We ran r²SCAN+rVV10 on L10 FePd (space group P4/mmm) (spins alternating (110) planes) (remark: doubtful: it includes the strain energy of another functional's geometry) and found that its energy relative to the ferromagnetically initialized state is 367.3 meV per Fe atom.
When B6N5Sb (space group P-62m, hexagonal) is calculated with rev-vdW-DF2 (remark: doubtful: the gap is so narrow that the bands may be crossed or inverted), the computed bandgap energy is 0.13 eV.
We ran PET-OMat-S+D3(BJ) (machine-learned potential) on ordered Hf0.75Zr0.25O2 (space group P-42m, tetragonal) (ε_[001] = -2%, uniaxial) and found that its cell volume per atom is 10.9 Å³/atom.
When SnZnS2 (space group R3m, rhombohedral) is calculated with GLLB-SC, the computed bandgap energy is 1.88 eV.